DFT results

Calculations on the reaction Ga(CH3)3(g) + SiH3N(CH3)2(g) → Ga(N(CH3)2)(CH3)2(g) + SiH3CH3(g) (ligand exchange) with PBE0-D3(BJ)//ωB97X-D3(BJ) (remark: not checked against measurements) yield an enthalpy of reaction at 298 K of -19.0 kJ/mol.